Simulation summary

Formula  Symmetry  Case  Theory  Work function [eV]  experiment
CoS2  Pa-3  (100) surface, ending in S over Co  r²SCAN  4.8  -
tetragonal Sr2Ti2O5  P4/mmm  (001) facet, terminated by a half-occupied layer of Sr over 2 O  r²SCAN  2.8  -
hexagonal Nb3VS6  P6_322  (10-10) facet, terminated by a half-occupied layer of Nb2S4 over Nb2VS4  r²SCAN  4.4  -
tetragonal La3In4Ge  I4/mcm  (110) facet, terminated by a half-occupied layer of In over La  r²SCAN  3.3  -
cubic Tb4FeGa12  Im-3m  (100) facet, terminated by Ga over FeGa8  r²SCAN  4.4  -
Y4CS2  Cmmm  (110) surface, ending in half a plane of S over 2 Y  r²SCAN  4.2  -
cubic Sr6Al7O16  I-43d  (100) facet, terminated by Al over SrO2  r²SCAN  2.8  -
LaPt2Si2  P4/nmm  (101) surface, ending in half a plane of La over PtSi  r²SCAN  3.0  -
hexagonal Ir2Al5  P6_3/mmc  (10-11) facet, terminated by Al over 2 Ir  r²SCAN  4.5  -
La2Rh6B  Fm-3m  (111) surface, ending in LaRh3 over B  r²SCAN  3.6  -
TmNiC2  Amm2  (100) surface, ending in half a plane of Tm over NiC2  r²SCAN  3.3  -
orthorhombic MnPd7  Cmmm  (010) facet, terminated by MnPd over 2 Pd  r²SCAN  4.3  -
orthorhombic FeAl6  Cmcm  (001) facet, terminated by a half-occupied layer of Al over Al  r²SCAN  4.3  -
trigonal NiAuBi2  P-3m1  (10-10) facet, terminated by Bi over NiAu  r²SCAN  4.2  -
TbCo2Si2  I4/mmm  (001) surface, ending in Tb over Si  r²SCAN  2.9  -
tetragonal NbN  I4_1md  (101) facet, terminated by N over Nb  r²SCAN  4.7  NbN (phase not stated): work function 3.92 eV